r²SCAN on HSE06 geometries predicts that a gallium vacancy defect adjacent to fluorine on the oxygen site in beta-gallium oxide (space group C2/m) (charge 0, spin 1, on the Ga site with 4 O at a mean 1.84 Å and the O site with 3 Ga at a mean 1.91 Å, about C1 symmetry, nucleus: Ga with 6 O at 1.92 to 2.10 Å, 1.98 Å from the atom with the most spin, mean of 2 alike) has a nuclear quadrupole coupling constant (NQCC) of gallium-69 of 11.2 MHz and a Voronoi spin population of the atom of -0.008 electrons. HSE06 gives As on Ga's site in wurtzite GaN (space group P63mc) (charge +1, spin 1/2, about C3v symmetry, nucleus: Ga with 4 N at 1.93 to 1.99 Å, 5.17 Å from the atom with the most spin, mean of 3 alike) (remark: this charge is never the stable one) a nuclear quadrupole coupling constant (NQCC) of gallium-69 of 19.1 MHz, an EFG asymmetry parameter η of 0.14, a Voronoi spin population of the atom of 0.009 electrons, a N_s↑ − N_s↓ in the atom's PAW sphere of 0.002 electrons, an integrated p spin density inside the atomic PAW sphere of 0.004 electrons and a d contribution to the site's PAW-sphere spin magnetisation of 0.002 electrons. PBEsol on HSE06 geometries predicts that nitrogen on the oxygen site in monoclinic IGZO (InGaZnO4) (space group P2/m) (Ga and Zn ordered in rows, charge +1, spin 1, on the O site with 2 Ga and 2 Zn at a mean 1.99 Å, about Cs symmetry, nucleus: Ga with 4 O at 1.87 to 2.19 Å and 1 N at 1.95 Å, 1.95 Å from the atom with the most spin) (remark: this charge is never the stable one) has a nuclear quadrupole coupling constant (NQCC) of gallium-69 of 11.8 MHz and a Voronoi spin population of the atom of -0.005 electrons.